Simulation summary

## Hf3TiPt4 in Pm, No. 6
DFT-r2SCAN results
average Bader volume per Hf atom: 13.1 Å3
average Bader volume per Ti atom: 10.1 Å3
average Bader volume per Pt atom: 23.8 Å3

## Y6RhPd2 in P21/c
DFT-r2SCAN results
average Bader volume per Y atom: 22.1 Å3
average Bader volume per Rh atom: 33.7 Å3
average Bader volume per Pd atom: 38.2 Å3

## Nb3W in Fm-3m
DFT-r2SCAN results
average Bader volume per Nb atom: 16.0 Å3
average Bader volume per W atom: 21.3 Å3

## ScTa3Mn8 in Cm, No. 8
DFT-r2SCAN results
average Bader volume per Sc atom: 10.5 Å3
average Bader volume per Ta atom: 17.5 Å3
average Bader volume per Mn atom: 14.2 Å3

## Cs2CeI6 in Fm-3m, No. 225
r2SCAN+rVV10 results
average Bader volume per Cs atom: 42.0 Å3
average Bader volume per Ce atom: 19.9 Å3
average Bader volume per I atom: 51.4 Å3

## TlLa2CuSe4 in Cmcm
r2SCAN+rVV10 results
average Bader volume per Tl atom: 31.2 Å3
average Bader volume per La atom: 21.8 Å3
average Bader volume per Cu atom: 15.3 Å3
average Bader volume per Se atom: 34.1 Å3

## Y2ScAgO in P4/mmm, No. 123
DFT-r2SCAN results
average Bader volume per Y atom: 17.3 Å3
average Bader volume per Sc atom: 14.2 Å3
average Bader volume per Ag atom: 38.1 Å3
average Bader volume per O atom: 12.6 Å3

## NdCo2In in Pmma, No. 51
DFT-r2SCAN results
average Bader volume per Nd atom: 21.0 Å3
average Bader volume per Co atom: 14.6 Å3
average Bader volume per In atom: 27.1 Å3

## C8H8Cl2CoN2S2 in C2/c, No. 15
r2SCAN+rVV10 results
average Bader volume per N atom: 17.0 Å3
average Bader volume per H atom: 4.4 Å3
average Bader volume per Co atom: 12.4 Å3
average Bader volume per C atom: 9.7 Å3
average Bader volume per S atom: 25.6 Å3
average Bader volume per Cl atom: 33.7 Å3

## Ca2PtAu in Amm2, No. 38
DFT-r2SCAN results
average Bader volume per Ca atom: 14.1 Å3
average Bader volume per Pt atom: 34.4 Å3
average Bader volume per Au atom: 33.0 Å3

## MgRh4Zn7 in P-1, No. 2
DFT-r2SCAN results
average Bader volume per Mg atom: 5.4 Å3
average Bader volume per Rh atom: 18.2 Å3
average Bader volume per Zn atom: 12.8 Å3

## YMg11In in C2/m, No. 12
DFT-r2SCAN results
average Bader volume per Y atom: 23.3 Å3
average Bader volume per Mg atom: 15.0 Å3
average Bader volume per In atom: 68.4 Å3